Computed values

r2SCAN+rVV10 gives Y6Ge3TeS2 (C2/m) a ΔH_f of -1.59 eV per atom.
r2SCAN predicts that rhombohedral Sc8As3PSe3 (R-3m, no. 166) has an unscreened intraband plasma energy of 2.71 eV, an energy of the lowest plasmon mode of 17.72 eV, a percentage of solar radiation absorbed by an opaque slab of 58 %, a visible light transmittance of a 10 nm film of 56 %, a width of the photon-energy range with hyperbolic dispersion of 0.00 eV and an average imaginary part of the interband relative permittivity (800–2500 nm) of 16.
r2SCAN+rVV10 gives monoclinic Ag2HgGeTe2S2 (C2, no. 5) a m_e* along b of 0.10 m₀, an electron effective mass at 33° from c* of 0.11 m₀ and a m_e* (33° from [100]) of 0.16 m₀.
r2SCAN gives orthorhombic ZrCuSn (Pnma, no. 62) an optical reflectivity R at 450 nm of 46 %, an optical reflectivity R at 550 nm of 45 %, an optical reflectivity R at 633 nm of 46 % and an optical reflectivity R at 650 nm of 47 %.